{"formula": "CrPt3Ge", "sg": "P4/nmm", "xc": "PBE", "density [g/cc]": 14.67, "E_hull (compound itself excluded from the hull) [meV per atom]": 19, "E_coh [eV atom⁻¹]": 5.24, "D(E_F) [per eV per atom]": 0.56}